The (111) surface of vacancy-ordered double perovskite rubidium hexachlorotitanate (11.8 Å thick) was studied in GGA-PBEsol, where its electron affinity equals 4.43 eV.
Within GGA-PBE, MnP-type iridium monosilicide (space group #62) is found to have a density of states within about 0.2 eV of the Fermi level of 0.401 states/eV per atom.
orthorhombic indium oxybromide (InOBr) (space group #59) was studied in PBE+D3(BJ), where its mean electron mass equals 0.26 electron masses.
orthorhombic PdNiGe₂ (space group #25) was studied in PET-OMat-S (machine-learned potential), where its energy of formation equals -0.26 eV per atom.
Within GGA-PBE, V_O× (site 3 of 6) in monoclinic LuAl₃O₆ (space group #8) (30-atom supercell, referenced to the pure elements) is found to have a defect formation energy of 6.50 eV.
triclinic Na₈SnGeO₆ (space group #1) was studied in r²SCAN (remark: doubtful: it includes the strain energy of another functional's geometry), where its energy of formation equals -1.60 eV per atom.
A (110) film of PtFe (≈8-Å-thick layer) was studied in GGA-PBEsol, where its work function equals 5.07 eV.
A neutral O vacancy (site 4 of 4) in Y2TaNbO8 (space group C2) (24-atom cell, from the pure elements) was studied in r²SCAN, where its defect formation energy equals 6.71 eV.
AlInGa2SbAs3 (space group Pm) was studied in PET-MAD-S 1.6 (machine-learned potential), where its bulk modulus equals 59 GPa.
Within r²SCAN+D3(BJ), a sheet of BiSbSeTe₂ is found to have a calculated widest gap near the Fermi level of 0.953 eV and a calculated gap between filled and empty levels of 0.953 eV.
Within revPBE+D3(BJ), Cd substituting for In in InAlN2 (space group P3m1) (under +1.5% of biaxial strain in the (0001) plane (on the ordered crystal's own axes), 1 in 9) (remark: doubtful: the moment doesn't fit the electron count, so bands are partly filled on this k-mesh) is found to have a net spin moment of the cell of 0.869 μB and a largest spin moment on one atom of 0.201 μB.
Within PBE+D3(BJ), a sheet of SbGaSe2Te (space group R3m) (1 layer) is found to have a mean distance to the nearest neighbour of 2.763 Å, a height between the outermost atoms of 6.627 Å and a lattice constant a of 3.926 Å.
Within GGA-PBE, rhombohedral Hf₂CO (space group #166) is found to have a density of states within about 0.4 eV of the Fermi level of 0.268 states/eV per atom.
monoclinic InGa₃P₄ (space group #8) was studied in GFN1-xTB (tight binding), where its volume equals 23.2 Å³ per atom.
Within PW91, the (112̄0) surface of rhombohedral CdHgSeTe (space group #160) (6.8 Å thick) is found to have a surface energy of 0.26 J/m².
Within SCAN, Se_P in orthorhombic In₃PAs₂ (space group #25) (1 of 4 replaced) (remark: doubtful: it includes the strain energy of another functional's geometry) is found to have a substitution energy of 0.01 eV.
Within rSCAN, the (112̄0) surface of trigonal Mg₄S₃Te (space group #156) (4.2 Å thick) is found to have an electron affinity of 3.03 eV.
A sheet of HfZrV₂S₃Se₅ was studied in GGA-PBEsol, where its density of states within about 0.4 eV of the Fermi level equals 0.436 states/eV per atom, its spin polarisation near the Fermi level equals 30.90 %, its largest spin moment on one atom equals 0.931 μB and its energy of mixing from Hf2V2S3Se5 and Zr2V2S3Se5 as such sheets equals 0.300 meV/atom.
The (110) surface of 3C-SiC (space group F-43m) (15.4 Å film, hydrogen-capped) was studied in rVV10, where its electron affinity equals 3.36 eV.
Hf_Ti× (site 1 of 2) in rhombohedral Hf₂Ti₃CN₄ (space group #166) (40-atom supercell, referenced to the pure elements) was studied in PET-OMAD-S (machine-learned potential), where its defect formation energy equals -0.05 eV.
The (110) surface of cubic cadmium sulphide (space group #216) (12.5 Å thick) was studied in GGA-PBE, where its ionization potential equals 5.99 eV. In the lab, CdS (phase not stated) shows an ionisation energy of 6.7 eV (single crystal, (110) face, 1x1 surface).
Within LDA (VWN), P_C (site 5 of 5) in tetragonal Hf₅Nb₃C₈ (space group #123) (P doping level: 12.5%) is found to have a density of states within about 0.4 eV of the Fermi level of 0.277 states/eV per atom.
Mo_Hf× (6-fold site) in trigonal HfMoN₂ (space group #143) (36-atom supercell, referenced to the pure elements) was studied in r²SCAN+rVV10 (remark: doubtful: it includes the strain energy of another functional's geometry), where its defect formation energy equals 3.78 eV.
Within PET-OMAD-S+D3(BJ) (machine-learned potential), the (010) surface of orthorhombic In₂GaAsSb₂ (space group #44) (6.7 Å thick) is found to have a surface energy of 0.71 J/m².